Simulation summary

## Ti4Ir2Co (R-3m), (10-11) surface, 10.9 Å film
HISS results
calculated band gap: 0.00 eV